Simulation summary

Crystal & Space group & Functional & Result \\
\hline
BaCa3Pd & P63/mmc & PET-MAD-S 1.6 (machine-learned potential) & elastic constant C$_{44}$ 10.05 GPa; Poisson's ratio (Voigt–Reuss–Hill average) 0.258; longitudinal wave speed c$_L$ in a polycrystal 3.225 km/s; speed of sound (shear waves, polycrystal) 1.841 km/s; Debye temperature from elastic wave velocities 178.4 K \\
Rh3InGaS2 & R-3m & PET-OMat-S (machine-learned potential) & elastic constant C$_{44}$ 45.71 GPa; maximum phonon frequency at Γ (simulation cell) 437.9 cm^-1; Poisson's ratio (Voigt–Reuss–Hill average) 0.274; longitudinal wave speed c$_L$ in a polycrystal 4.970 km/s; speed of sound (shear waves, polycrystal) 2.773 km/s; Debye temperature from elastic wave velocities 355.9 K \\